Calculated properties

Task: estimate the PBEsol on rescaled r2SCAN geometries result for Ni$_{2}$Al$_{3}$ (P-3m1) (remark: not checked against measurements).
Answer: bulk ballistic conductance per area at 300 K (along [2-1-10]) 0.596 ×10¹⁵ S/m²